SnPt₂S₂Se₄ (space group Cm), neutral Sn-on-Pt antisite defect (next to 6 Se), 36 atoms per supercell, pure elements as reference by HSE06+D3(BJ) (remark: doubtful: it includes the strain energy of another functional's geometry) => defect formation energy -0.2 eV
W₃MoSe₂Te₆ (space group P6̄m2), neutral Te-site vacancy (site 1 of 3), 36 atoms per supercell, pure elements as reference by rVV10 => defect formation energy 2.3 eV